compound	space group	system	functional	remark	result
reaction Al(N(CH3)2)3* → Al(N(CH3)2)2* + N(CH3)2* on Al-terminated θ-CuAl2(001) precovered with 8.2 Cl per nm²	-	1.83 nm² cell	RPBE//rev-vdW-DF2	the surface itself rearranges; the layer rearranges into a higher form than its reference, and a lower one may exist; getting through the layer probably has a higher barrier; only an estimate, as no saddle converged; the reactant is unbound in this method, so this means little	forward activation barrier from the adsorbed reactant 3.20 eV
hydrogenated amorphous silicon carbide (a-SiC:H, 42 at.% H, Si₄₀C₄₄H₆₀ cell)	-	reaction Si-H + H2S → Si-SH + H2 of one molecule with one Si-H bond, at one 1.48 Å bond picked as typical, with the attacked Si bonded to 1 H, 1 C and 2 Si, and the leaving H to 1 Si	PBE0-D3(BJ) on r²SCAN+rVV10 geometries	the glass is a bond-switching model	calculated Eg(Γ) before the molecule arrives 4.57 eV; calculated cell bandgap at the Γ point with the molecule adjacent, prior to reaction 4.57 eV; calculated zone-center band gap of the transition-state supercell 2.63 eV; calculated zone-center band gap of the reacted supercell 4.36 eV
product complex (PC) for Ni(CH₂CHCH₂)₂ + CH₃CH₂OH → Ni(CH₂CHCH₂)(CH₃CH₂O) + CH₃CHCH₂ (protolysis, gas phase)	-	singlet	ωB97M-V//ωB97X-D3(BJ)	not checked against measurements	enthalpy change from the free reactants at 298 K -15.4 kJ/mol
aniline adsorbed on fluorinated α-Al2O3(1-102), with 8.2 terminal F and 8.2 bridging F per nm²	-	coverage 0.82 per nm², intact	r²SCAN+rVV10	not checked against measurements; the surface is metastable, as it has a lower form; a bond of the surface opens	E_ads (negative for stable adsorption) -2.47 eV
Sr,Ta-codoped polar orthorhombic HfO₂ (Pca2₁) with 6.25% Sr and 12.5% Ta on the cation sites	-	stress-free, one quasi-random Hf26Ta4Sr2O64 cell, lowest unconstrained path found for polarization reversal in 32 formula units	HSE06 on r²SCAN+rVV10 geometries	the saddle is unconfirmed	calculated E_gap (at the transition state) 5.2 eV
monoclinic ZrO₂	P2₁/c, no. 14	Os incorporated on the Zr sublattice, charge 0, spin 1, about C1 symmetry, nucleus: Zr with 7 O at 2.05 to 2.26 Å, 3.19 Å from the atom with the most spin	HSE06	hardly checked against measurements for such a metal; the isotropic part is numerically unsure by about 3 MHz; the isotropic part lacks core polarization	smallest-magnitude principal value of the ⁹¹Zr hyperfine tensor -9.19 MHz; intermediate-magnitude principal value of the ⁹¹Zr hyperfine tensor -9.83 MHz; zirconium-91 principal hyperfine coupling (largest in magnitude) -11.9 MHz
a Ge dangling bond (backed by two Ge and one O) with added O near the interface of GeO2 on Ge(001)	-	0.8 Å into the Ge from interface 1	HISS	one site in one model; the site was built around H, so may be tight; a lower structure may be missing; the passivant also bonds to other atoms; its depth differs with its charge; not checked against measurements	defect passivation energy with chemical potentials set by O₂ molecules (Fermi energy at Ge midgap, negative if exothermic) -2.41 eV; energy of passivation by H₂O with release of H₂ (exothermic if negative), Fermi level at mid-gap of germanium 0.35 eV
F-dosed single-layer MoS₂, 2.9 F per nm²	-	recoil ejection of S2MoF3 from the surface, kick along the outward normal to the group S2MoF3 as a whole, which has 2 S-Mo bonds to the surface and whose S lies 3.93 Å below the highest atom, 1.40 nm² cell at 0 K, one trajectory after a recoil of 4.113 eV	r²SCAN molecular dynamics	-	highest force resisting detachment of S₂MoF₃ from the surface 2.28 eV/Å; Δz(S₂MoF₃) at peak force 0.980 Å; angle between the S₂MoF₃ velocity and the surface normal at the moment of escape 13 °; in-plane translational energy of S₂MoF₃ on leaving the surface 0.03 eV; kinetic energy of S₂MoF₃ in its center-of-mass frame as it clears the surface 0.29 eV; slab kinetic energy at the moment of S₂MoF₃ escape 0.58 eV
F-covered AlN(0001) (3 F per 4 topmost Al)	-	surface F atom (bonded to Al; accepting an H bond from O; level with the adsorbate-free surface's top heavy atom) beside intact adsorbed acetic acid, coverage 1.00 per nm²	r²SCAN on r²SCAN+rVV10 geometries	the slab has an unscreened polarization field; a bond of the surface opens	Q_Bader of F (ground state) -0.83 e; Bader atomic charge q(F) in the core-hole final state, hole charge counted -0.02 e
hydrogen interstitial (H_i) in amorphous In-Sn oxide with In:Sn = 5:1	-	charge -1, with H bonded to In at 1.80 Å, In at 1.96 Å, and 2.63 Å from the nearest O	r2SCAN	a learned potential made the glass; this method's wavenumbers just missed their lab check	frequency of the highest harmonic H mode 1538 cm⁻¹; QB(H) -0.39 e
rutile SnO₂	-	vanadium incorporated on the Sn sublattice, net spin 1 μB at charge +2 and 0 μB at charge +1	DD-r²SCAN	-	total mass-weighted distortion ΔQ (+2/+1) 3.87 amu^½ Å; maximum atomic displacement between charge states +2 and +1 0.28 Å
O diffusion along the coincidence interface of Cu(111) with two sheets of graphene	-	matched at 12:13 surface cells, rotated by 16.1°, graphene strained by -1.5% and -1.5%	RPBE+D4	the same calculation in r2SCAN missed its lab check; an idealized interface	interstitial O Em ∥ [1̄01] 0.37 eV; interstitial O Em ∥ [12̄1] 0.37 eV
the reaction Si3H8* → SiH3SiHSiH3* + H* on Si-terminated NiSi2(111) precovered with 7.8 CO per nm²	-	1.15 nm² cell	harmonic transition-state theory on optB88-vdW//rev-vdW-DF2	the same calculation in rev-vdW-DF2 missed its lab check on clean surfaces' barriers; the layer has a lower arrangement that the search missed; counts from the reactant's rearranged layer; the top may be too high, as its layer is in a higher form than the reactant's; the layer is metastable	decadic logarithm of the reactive sticking coefficient at 300 °C in the absence of blocking by the layer -3.1
clean ZnS(110) in the B3 (zinc-blende) structure	-	etch step *Zn + *SH + HCl(g) → *Zn-Cl + H2S(g) (HCl turning SH into H2S; once the site has reacted with 1 HCl), 1.22 nm² cell	r²SCAN+rVV10	not checked against measurements; a barrierless path may exist; a better way to the gas may need less; a higher saddle may lie on the way	overall activation barrier including product desorption (maximum energy increase from any state to a subsequent one) 1.00 eV
5-coordinated surface site of FeF₃ (011̄2)	-	top Fe atom (originally bonded to 5 F) carrying 1 CH3 (the surface has 1 F fewer), 1.33 nm² cell	r²SCAN+rVV10	its electronic state is in doubt	net Bader charge on the Fe atom 1.95 e; net Bader charge of all ligands 0.20 e; outward shift of the Fe atom 0.20 Å; shortest Fe–surface bond length 1.88 Å; remaining surface coordination of the Fe atom, ligands excluded 5
H interstitial near the Al₂O₃–Ge(001) interface	-	0.7 Å into the amorphous Al2O3 from interface 1, the upper (001) face of Ge against Al2O3, bonded to 1 O at charge +1, bonded to 1 O at charge -1, Fermi level at the VBM of Ge, against H2 molecules	HSE06	one site in one model; includes a wider rearrangement of the stack; the H stays a proton, with its electrons on the stack's own atoms; not checked against measurements	E_f (q = 0) 0.18 eV
a-InZnO (In:Zn = 5:1)	-	In atom (bonded to 5 O; to 4 O without the defect; 2.67 Å from the defect) at interstitial H (charge -1; as a hydroxyl; nearest metals Zn at 2.5 Å, In at 2.6 Å, In at 2.6 Å, In at 2.7 Å and In at 3.1 Å)	LAK on r²SCAN geometries	such values missed their lab check, which had only other elements; a learned potential made the glass; it may ionize in a larger cell; metals trap two of the electrons, and in HSE06 such forms are almost never as stable as charge +1; includes a lasting rearrangement of the glass	quadrupole coupling constant C_Q of ¹¹⁵In -190 MHz
cubic AlGa₃P₄	P4̄3m, no. 215	Ag incorporated on the Al sublattice, an ordered alloy	HSE06	less sure for a partly filled d or f shell	(-/0) CTL above the VBM 0.50 eV; (-/0) CTL below the CBM 1.79 eV; (2-/-) CTL above the VBM 0.92 eV; (2-/-) CTL below the CBM 1.37 eV
ABC-type thermal Ru ALD on Ru(101̄5) (A = Ru(C₆H₆)(chd), B = O₃, C = H₂)	-	doses: 10 Pa for 2 s then 100 Pa for 10 s then 100 Pa for 10 s, with 5 s purges, chd: 1,3-cyclohexadiene	a mean-field microkinetic model on RPBE//rev-vdW-DF2 (worse than guessing on published processes)	this model missed its lab check; every site acts as a step edge in the model; the precursor already loosens a ligand as it lands; the model has no sink for the precursor's carbon, so any that stays limits growth; self-limited growth; not yet steady	net Ru loading per cycle at T = 100 °C 11 atoms/nm²
gaseous HfCl3(OSiH3)	-	name: trichloro(siloxo)hafnium	r²SCAN-D4//ωB97X-D3(BJ)	not checked against measurements; this method's vertical and adiabatic electronic energies are in an impossible order, so at least one is poor	VIE 10.60 eV; adiabatic ionization potential 10.60 eV
a-InGaO (In:Ga = 2:1)	-	In atom (bonded to 5 O at 2.06 to 2.25 Å), defect-free, quenched sample 6	LAK on r²SCAN geometries	such values missed their lab check, which had only other elements; a learned potential made the glass	quadrupole coupling constant C_Q of ¹¹⁵In 172 MHz
HfO2	Pca21	Mg on Hf's site next to Mg on Hf's site, charge -1, spin 1/2, about C1 symmetry, nucleus: Mg with 6 O at 2.05 to 2.30 Å, part of the defect, 3.19 Å from the atom with the most spin	DD-PBE0 on HSE06 geometries	this charge is never the stable one; the electron may be partly the host's own; the isotropic part lacks core polarization	isotropic hyperfine constant a(²⁵Mg) -0.97 MHz; ²⁵Mg axial hyperfine parameter b (A∥ = a + 2b) -0.53 MHz
thermal atomic layer deposition of Mo on Mo(110) using Mo((CH₃)₃CN)2Cl₂ followed by CH₃OH	-	doses: 10 Pa for 2 s then 100 Pa for 10 s, with 5 s purges	a mean-field microkinetic model on RPBE//rev-vdW-DF2 (worse than guessing on published processes)	this model missed its lab check; the model has no sink for the precursor's carbon, so any that stays limits growth; no growth of Mo, with solid Mo2C favoured; that may be false, as this functional puts deposition too far uphill	net Mo loading per cycle at T = 200 °C 0.00 atoms/nm²
rutile TiO₂	-	Ir incorporated on the Ti sublattice, net spin 3 μB at charge +2 and 2 μB at charge +1	HISS	depends on the cell's size; such values missed their lab check	Franck–Condon energy EFC in final charge state +2, from the ground-state geometry of initial charge state +1 0.89 eV; Huang–Rhys factor S for relaxation in charge state +2 from the geometry of charge state +1 15; accepting-mode phonon energy ħΩ for charge state +2, along the +2/+1 configuration coordinate 50 meV; Franck–Condon energy EFC in final charge state +1, from the ground-state geometry of initial charge state +2 0.95 eV; Huang–Rhys factor S for relaxation in charge state +1 from the geometry of charge state +2 17; accepting-mode phonon energy ħΩ for charge state +1, along the +2/+1 configuration coordinate 50 meV